PET-OMat-S (machine-learned potential) run on TiV3Cr8 (P-4m2) finished: volume = 13 Å³ per atom